{"formula": "CoPt2", "sg": "Cmcm, No. 63", "case": "(001) facet, 7.6 Å slab", "xc": "DFT (r2SCAN)", "D(E) averaged from about 0.2 eV below to about 0.2 eV above EF [states/eV per atom]": 0.894, "spin polarization ratio near the Fermi energy [%]": -35.63, "max. atomic spin moment ms [μB]": 2.229}
{"formula": "Mg6FePd5In2", "sg": "C2/m, No. 12", "case": "intermediate pair configuration", "xc": "r²SCAN+rVV10", "D(E) averaged from about 0.4 eV below to about 0.4 eV above EF [states/eV per atom]": 0.369, "spin polarization ratio near the Fermi energy [%]": -5.36, "total spin moment ms of the cell [μB]": 5.171, "max. atomic spin moment ms [μB]": 2.814}
{"formula": "SnSi4C", "sg": "Imm2, No. 44", "case": "neutral vacant Sn site (Va_Sn), supercell size: 30 atoms, reference: pure elements", "xc": "DFT-PBEsol", "defect formation enthalpy ΔHf [eV]": 0.38}
{"formula": "Rb2Po3", "sg": "Cc", "xc": "DFT (LDA)", "calculated width of the largest electronic gap close to EF [eV]": 0.201, "calculated HOMO-LUMO gap [eV]": 0.201}